First-principles data

We ran r²SCAN+rVV10 on cubic Lu2CdSe4 (Fd-3m) and found that its elastic constant (C11) is 79.7 GPa, its elastic constant (C12) is 55.1 GPa and its elastic constant (C44) is 28.5 GPa.

When tetragonal CrHfNbO6 (P42nm) is calculated with r²SCAN+U, the electrons per atom (filled shells, O 2p) is 4.9 and the band centre from the valence band top (filled shells, O 2p) is -3.12 eV.

We ran DFT-r2SCAN on LiPdCd2 (Fm-3m) and found that its permittivity at 633 nm (ε1) is -15 and its permittivity at 633 nm (ε2) is 3.3.

When orthorhombic NiSe2O5 (Pbcn) is calculated with r²SCAN+U, the calculated band gap is 3.2 eV.

When tetragonal In8Sn (I4/mmm) is calculated with DFT-r2SCAN, the nearest neighbours (In–In) is 3.17 Å and the nearest neighbours (In–Sn) is 3.17 Å.

We ran DFT-r2SCAN on monoclinic CaGaO2Br (C2/m) and found that its electron density of states mass is 0.38 m_e, its effective density of conduction states at 300 K is 6e+18 per cm³, its distance to the next conduction band is 1.92 eV, its hole mass is 1.7 m_e, its hole density of states mass is 3.9 m_e and its effective density of valence states at 300 K is 1.9e+20 per cm³.

When rhombohedral Ag2GaAl4 (R-3m) is calculated with DFT-r2SCAN, the states at the Fermi level per eV per atom of its element (Ag 4d) is 0.064, the states at the Fermi level per eV per atom of its element (Ga 4s) is 0.092, the states at the Fermi level per eV per atom of its element (Ga 4p) is 0.35 and the states at the Fermi level per eV per atom of its element (Al 3p) is 0.24.

We ran r²SCAN+U+rVV10 on triclinic Cs5V2Cl12 (P-1) and found that its plasma frequency is 0.18 eV, its rms Fermi velocity is 0.41 ×10⁵ m/s, its resistivity times mean free path is 709 ×10⁻¹⁶ Ω m², its lowest plasma frequency is 0.03 eV, its highest plasma frequency is 0.29 eV and its resistivity times mean free path along best axis is 300 ×10⁻¹⁶ Ω m².

We ran DFT-HSE06 on Cm2H4Se (R-3m) and found that its calculated band gap is 2.1 eV.

When monoclinic Tl6I5Cl (C2/m) is calculated with r²SCAN+rVV10, the electrons per atom (filled shells, Tl 6s) is 2.0, the band centre from the valence band top (filled shells, Tl 6s) is -4.18 eV, the electrons per atom (filled shells, Tl 6p) is 0.9, the electrons per atom (filled shells, I 5p) is 5.2, the band centre from the valence band top (filled shells, I 5p) is -1.68 eV and the electrons per atom (filled shells, Cl 3p) is 5.4.

When monoclinic Ti8SnBi2 (C2/m) is calculated with DFT-r2SCAN, the mean Bader basin volume (Ti) is 15.2 Å³, the mean Bader basin volume (Sn) is 27.4 Å³ and the mean Bader basin volume (Bi) is 29.9 Å³.

When monoclinic Na2AgNiO4 (P2/m) is calculated with r²SCAN+U, the nearest neighbours (Ni–O) is 1.93 Å, the nearest neighbours (Ag–O) is 2.00 Å and the nearest neighbours (Na–O) is 2.30 Å.

We ran r²SCAN+rVV10 on monoclinic SbPO2Cl6 (P21/c) and found that its hole mass (along b) is 3.6 m_e, its hole mass (along c) is 5.5 m_e and its hole mass (normal to the bc plane) is 42 m_e.

When La2Pt3ZnAl4 (P-4m2) is calculated with DFT-r2SCAN, the resistivity times mean free path along worst axis is 32.3 ×10⁻¹⁶ Ω m².

When monoclinic CeVO4F (C2/m) is calculated with DFT-r2SCAN, the energy of formation is -3.2 eV/atom.

When monoclinic CuGaSeS (Cc) is calculated with DFT-r2SCAN, the electron mass (normal to the ab plane) is 0.14 m_e, the electron mass (along a) is 0.15 m_e and the electron mass (along b) is 0.15 m_e.